- monoclinic Li₂Pb₂Se₃ in C2/m: LDA average volume per atom 23 Å^3/atom